Computed values

compound	space group	method	remark	result
orthorhombic V₃Ga₂Al	Cmmm	DFT-r2SCAN	The state that began with all its spins parallel has lost its moments, and lies 75 meV per spin above this order in r2SCAN, which is far less than parallel spins do in the model. So its spins don't follow the model, and none of these values can be relied on	fastest magnon speed 160 km/s
orthorhombic BaCoN₃	Cmcm	DFT-r2SCAN	-	fastest magnon speed 8.7 km/s; slowest magnon speed 2.6 km/s
FeRuP	P4/nmm	DFT-r2SCAN	-	fastest magnon speed 21 km/s
TiFeAs	P4/nmm	DFT-r2SCAN	-	fastest magnon speed 38 km/s
MgZrCr	P4/nmm	DFT-r2SCAN	The state that began with all its spins parallel has lost its moments, and lies 290 meV per spin above this order in r2SCAN, which is far less than parallel spins do in the model. So its spins don't follow the model, and none of these values can be relied on	fastest magnon speed 160 km/s
hexagonal La₃FeGaS₇	P6₃	DFT-r2SCAN	-	fastest magnon speed 19 km/s; slowest magnon speed 0.68 km/s
tetragonal Hf₂FeAu	P4/mmm	DFT-r2SCAN	-	fastest magnon speed 40 km/s; slowest magnon speed 33 km/s
tetragonal FeAgAl₂	P4/mmm	DFT-r2SCAN	The state that began with all its spins parallel has lost its moments, and lies 92 meV per spin above this order in r2SCAN, which is far less than parallel spins do in the model. So its spins don't follow the model, and none of these values can be relied on	fastest magnon speed 150 km/s
orthorhombic AgTeO₄	Pca2₁	DFT-r2SCAN	-	fastest magnon speed 46 km/s
tetragonal Ti₂FePt	P4/mmm	DFT-r2SCAN	With all its spins parallel, the crystal lies 6.3 meV per spin above this order in r2SCAN, which is far less than in the model. So its spins don't follow the model, and none of these values can be relied on	fastest magnon speed 39 km/s
tetragonal FeCuAl₂	P4/mmm	DFT-r2SCAN	The state that began with all its spins parallel has moments of quite other sizes, and lies 88 meV per spin above this order in r2SCAN, which is far less than in the model. So its spins don't follow the model, and none of these values can be relied on	fastest magnon speed 170 km/s
trigonal Nb₃V₄Sn₂	P-3m1	DFT-r2SCAN	The state that began with all its spins parallel has moments of quite other sizes, and lies 115 meV per spin above this order in r2SCAN, which is far less than in the model. So its spins don't follow the model, and none of these values can be relied on	fastest magnon speed 99 km/s
SmCoGa2	Cmmm	DFT-r2SCAN	-	fastest magnon speed 170 km/s
orthorhombic NaMnO₂ (sodium manganese dioxide)	Pmmn	DFT-r2SCAN	-	fastest magnon speed 21 km/s
hexagonal Nd₃FeGaS₇	P6₃	DFT-r2SCAN	-	fastest magnon speed 16 km/s
V2Co2Pt	P4/mbm	DFT-r2SCAN	-	fastest magnon speed 38 km/s
BaMnGa2Ge	P4/mmm	DFT-r2SCAN	-	fastest magnon speed 130 km/s